First-principles data

Task: estimate the ωB97M-V/SMD//B3LYP-D4 result for aqueous Zr(OH)3-NHZr(OH)3 (before any attack on the bond shown by the dash).
Answer: WBI of the Zr–N bond to the leaving group 0.47, IAO-derived charge of the zirconium center 1.72 e, IAO-derived partial atomic charge on the N being displaced -0.98 e, orbital energy of the HOMO -10.320 eV and lowest virtual orbital energy ε_L (possibly a diffuse state) 0.493 eV

Q: What does ωB97M-V/SMD//B3LYP-D4 give for the third transition state in the aqueous cleavage of the Zr-N bond of ZrF3-NHZr(OH)3 (a cluster model of the oxidised surface of a nitride of Zr) by HF2⁻ (3 further explicit waters, etchant at 1 mol/L, a path on which the metal first binds the new group; at this point: Zr-N breaks)?
A: The WBI of the Zr–N bond to the leaving group is 0.08.